Y7LuC3N (space group R3m), at 4.5 GPa by r²SCAN+SOC → volume 21 Å³ per atom
strontium lead bismuth oxide SrPbBi<sub>4</sub>O<sub>8</sub> (space group No. 8) by r²SCAN+D3(BJ) → volume 18 Å³ per atom